Simulation summary

We ran r2SCAN on HSE06 geometries on substitutional Pd on the Al site in AlN (charge -1, spin 1, about Cs symmetry, nucleus: N with 3 Al at 1.84 to 1.85 Å and 1 Pd at 2.13 Å, 2.13 Å from the atom with the most spin, mean of 2 alike) (remark: in a test radical the isotropic part was over 25% off the all-electron value) and found that its ¹⁴N isotropic hyperfine coupling constant is 13.7 MHz and its dipolar hyperfine coupling T of ¹⁴N (A∥ = A$_{iso}$ + 2T) is 5.14 MHz.